First-principles data

According to LDA, PtSrTeO6 (P312, No. 149) (remark: doubtful) has a m_e* of 2.54 m₀. According to r²SCAN+D4, C7H4F2Se (P21/m, No. 11) (pressure: 1 GPa) has a m_e* of 1.27 m₀. At the TASK level, CBr4N2S3 (Pna21, No. 33) (pressure: 2 GPa) shows a m_e* of 4.51 m₀. According to HSE06+D3(BJ), C5H4N2O3S2 (P-1) (-2.4% biaxial strain in the (001) plane) has a m_e* of 2.24 m₀. At the LDA level, ZnTe (P6422) (at 8 GPa) shows a m_e* of 0.23 m₀. In the lab, ZnTe (F-43m) at ambient pressure shows an electron mass of 0.12 m_e (average weighted mass). According to rVV10, C12H10Cl2ZnN2O4 (P-1, No. 2) (uniaxially strained by +3% along [100], zero transverse strain) has a m_e* of 2.93 m₀. At the r²SCAN level, NaHg2GaS4 (Ama2) shows a m_e* of 0.12 m₀. At the AM05 level, rock-salt RbF (Fm-3m, No. 225) shows a m_e* of 0.47 m₀. According to r²SCAN, CsPbCO3H (P-6m2, No. 187) (pressure: 1.5 GPa) has a m_e* of 0.18 m₀. At the HSE06 level, Ni4ZrHf2As4 (I-42m, No. 121) (remark: doubtful) shows a m_e* of 0.46 m₀. According to rSCAN, orthorhombic BeSiN2 (Pna21) has a m_e* of 0.47 m₀. At the rVV10 level, C5H10CdN4O4S2 (P212121, No. 19) (pressure: 6 GPa) (remark: doubtful: two programs disagree under rVV10) shows a m_e* of 4.01 m₀. According to LDA, AlN (Fm-3m) (-2% uniaxial strain along [110]) (remark: doubtful) has a m_e* of 0.38 m₀. At the r²SCAN level, ZnCd6MgS8 (P-42m, No. 111) (pressure: 2 GPa) shows a m_e* of 0.18 m₀. According to r²SCAN, AgCuB2S4 (I-4, No. 82) has a m_e* of 0.52 m₀. At the r²SCAN+D3(BJ) level, C2H4O2SSe (Pc, No. 7) (pressure: 4.5 GPa) shows a m_e* of 0.83 m₀. At the r²SCAN level, SiO2 (P21/c, No. 14) (-2.25% biaxial strain parallel to (100), zero out-of-plane strain) shows a m_e* of 0.56 m₀. In the lab, SiO2 (amorphous) shows an electron mass of 0.5 m_e (film, tunnelling effective mass, thermally grown thin oxide, Fowler-Nordheim tunnelling). At the PBEsol level, GaAgS2 (R3m, No. 160) shows a m_e* of 0.31 m₀. According to HSE06+D3(BJ), C6H16O14 (P-1, No. 2) has a m_e* of 0.67 m₀. At the rVV10 level, C8H10 (P21/c, No. 14) shows a m_e* of 2.13 m₀. At the vdW-DF2 level, KSeO4 (P-1, No. 2) (+0.75% uniaxial strain parallel to [100]) shows a m_e* of 1.16 m₀. According to optB88-vdW, CuRbF6 (R-3m, No. 166) (remark: doubtful: the gap is so narrow that the bands may be inverted) has a m_e* of 2.69 m₀. According to LDA, AlAsO4 (C2221, No. 20) has a m_e* of 0.62 m₀. At the GLLB-SC level, Zn5CdSe4Te2 (P31m, No. 157) (+1.6% biaxial strain parallel to (0001), zero out-of-plane strain) shows a m_e* of 0.10 m₀. According to TASK, LaScOS2 (P4/nmm) has a m_e* of 0.56 m₀. According to mTASK, C18H18Br2N2O2 (P-1) (at 1 GPa) has a m_e* of 2.77 m₀. At the rev-vdW-DF2 level, Mo3WSe8 (P-6m2, No. 187) shows a m_e* of 0.56 m₀. At the SCC-DFTB+LJ (tight binding) level, C18H12N4 (P-1, No. 2) (pressure: 0.5 GPa) (remark: doubtful) shows a m_e* of 3.94 m₀. At the GLLB-SC level, Be2Cd2SeTe3 (P3m1, No. 156) shows a m_e* of 0.17 m₀. At the r²SCAN level, TlCs3F4 (R3m, No. 160) shows a m_e* of 0.66 m₀. According to mBJ, SnF4 (C2/c) (at 1 GPa) has a m_e* of 0.73 m₀. At the r²SCAN+D3(BJ) level, C17H15NS4 (P1) (remark: doubtful) shows a m_e* of 2.94 m₀.